PBE0-D3(BJ)//ωB97X-D3(BJ) run on the gas-phase dissociation MoO2HCl → MoO2H + Cl (remark: not checked against measurements) finished: bond dissociation energy at 0 K = 4.46 eV
B2GP-PLYP-D3(BJ)//ωB97X-D3(BJ) run on the gas-phase dissociative electron attachment e⁻ + C4H2 → CHCC⁻ + CH, parent molecule: butadiyne (remark: not checked against measurements; a ground state's spin is unsure) finished: thermochemical threshold energy at 0 K = 7.05 eV
PBEsol + Kubo-Greenwood run on RhAl (space group Pm-3m), randomly placed Cu atoms on Al sites, 2.8 per 100 lattice sites, or 6% of the Al sites, atoms at rest, averaged over directions (remark: not checked against measurements; the extrapolation to zero broadening is over 20% unsure) finished: residual resistivity = 14.8 μΩ cm, residual resistivity per defect concentration = 5.2 μΩ cm per % of sites
RPBE//r2SCAN+rVV10 run on Mo(110) with 3.6 F per nm² on its terrace, etch step *MoF2 + *F → MoF3(g) (the Mo is an adatom, and takes F from the terrace), 1.12 nm² cell (remark: not checked against measurements; a structure isn't fully relaxed; its electronic state is in doubt; the open-shell product is less sure) finished: desorption energy of the gaseous product = 2.67 eV
HSE06-D3(BJ)//r2SCAN+rVV10 run on (0001) surface of LaF3, reaction LaBr3* → La vacancy + LaBr3(g) at a top La atom (originally bonded to 9 F), A = 1.33 nm² per surface cell (remark: not checked against measurements) finished: desorption energy of the etch product = 6.82 eV
r2SCAN with semicore states run on amorphous In-Ga-Zn oxide (In:Ga:Zn = 2:3:1), O atom (bonded to 1 In, 1 Ga and 1 Zn at 1.80 to 2.13 Å), defect-free, quenched sample 2 (remark: such values missed their lab check; a learned potential made the glass) finished: quadrupole coupling C_Q of ¹⁷O = 6.09 MHz
LAK on r2SCAN geometries run on amorphous InGaZnO4 quenched at 3 K/ps, H atom (neighbours Zn at 1.74 Å (which has 4 O), In at 1.85 Å (4 O); nearest O at 2.42 and 2.50 Å) at an O vacancy holding one H (charge -1; as H on metal; the missing O was bonded to 2 Ga and 1 Zn; nearest metals Zn at 1.4 Å, Ga at 1.4 Å, Ga at 2.0 Å, Zn at 3.4 Å and Zn at 3.7 Å) (remark: such values missed their lab check, which had only other elements; a learned potential made the glass; it may ionize in a larger cell; metals trap two of the electrons, and in HSE06 such forms are almost never as stable as charge +1; the sign means little, as η is near 1) finished: quadrupole coupling C_Q of ²H = 0.040 MHz, field-gradient asymmetry η = 0.91
ωB97M-V//ωB97X-D3(BJ) run on gaseous Ti(NEtMe)2, name: bis(ethylmethylamido)titanium (remark: not checked against measurements) finished: vertical ionization energy = 5.72 eV, adiabatic ionization energy (the cation is rearranged) = 5.22 eV
r2SCAN+rVV10 run on wurtzite GaN with In on 50% of the cation sites, stress-free, one quasi-random Ga24In24N48 cell, lowest unconstrained path found for polarization reversal in 48 formula units (remark: not checked against measurements) finished: switching barrier = 103.0 meV per formula unit
optB88-vdW//r2SCAN+rVV10 run on bare C54-TiSi2(001), reaction HfCl4 → HfCl3* + Cl* at a full inhibitor layer of 3-hexyne (bound by hexyne → C6H9* + H*; 2.6 per nm²), 1.57 nm² cell (remark: not checked against measurements; an unconfirmed saddle; other bonds change too; the slab has a lower form) finished: transition-state energy (relative to the separated reactants) = 0.78 eV, activation barrier (from the adsorbed state) = 1.33 eV, shift of the transition-state energy by the inhibitor (inhibited less uninhibited surface, each at its best site) = 3.99 eV
ωB97M-V//ωB97X-D3(BJ) run on O-transfer channel of the gas-phase RhCl3 + N2O reaction leading to RhOCl3 + N2 (remark: this method missed its lab check on transition metals' reaction enthalpies; a ground state's spin is unsure) finished: reaction enthalpy at 298 K = -90.4 kJ/mol, Gibbs energy of reaction at 100 °C and 1 bar = -86.6 kJ/mol, Gibbs energy of reaction at 200 °C and 1 bar = -85.9 kJ/mol, Gibbs energy of reaction at 300 °C and 1 bar = -85.4 kJ/mol, Gibbs energy of reaction at 400 °C and 1 bar = -84.9 kJ/mol
HSE06 ΔSCF on r2SCAN+rVV10 geometries run on surface-hydroxylated m-HfO2(001) (7.6 OH_br/nm²), C atom (in C8H25HfN4; bonded to 3 H and N; C-N 1.47 Å; one of 2 alike) of reacted Hf(NMe2)4 (turned into C8H25HfN4 (with H from the slab, on Hf and O)), coverage = 0.95/nm2 (remark: not checked against measurements; other products may be lower) finished: core-level C 1s binding-energy shift (relative to C bonded to 3 H and N in gaseous Hf(NMe2)4) = -0.94 eV
rev-vdW-DF2 run on the reaction CHCCH* → CHCC* + H* on Mo/Si-terminated tetragonal MoSi2(110) (remark: a much lower path may exist) finished: C-H distance in the transition state (breaking bond) = 1.47 Å, magnitude of the transition state's imaginary frequency (rigid slab) = 789 cm-1, net Bader charge on the adsorbate in the transition state = -1.71 e, zero-point correction to the forward barrier = -0.21 eV
optB88-vdW//rev-vdW-DF2 run on tantalum trialuminide(001) surface (space group I4/mmm), outer planes as cut: Al2/AlTa/Al2/AlTa at depths of 0.0/2.1/4.3/6.4 Å, axes: 3.8 × 3.8 × 8.6 Å (remark: not checked against measurements) finished: work function = 4.41 eV [experiment: Al3Ta (phase not stated): work function 3 eV (1500 K, approximate)]
DFT (r2SCAN) run on alpha-quartz silicon(IV) oxide (space group P3221), selenium on the oxygen site, spin magnetic moments of 1 and 0 μB in charge states -1 and -2, respectively, metastable in charge state -2 (remark: one charge is never the lowest (negative U); it has rearranged away from the named sites; one charge would lose its carrier to a band; this method missed its lab check) finished: transition level above valence band (-1/-2) = 6.70 eV, transition level below conduction band (-1/-2) = -0.09 eV
ωB97M-V/SMD//B3LYP-D4 with no outer waters run on [Au(NH3)3(OH)]2+ cation in aqueous media, singlet with a square-planar ligand arrangement finished: lowest Wiberg bond order from Au to ammonia = 0.39, highest Wiberg bond order from Au to ammonia = 0.43, Wiberg bond order from Au to hydroxide = 0.50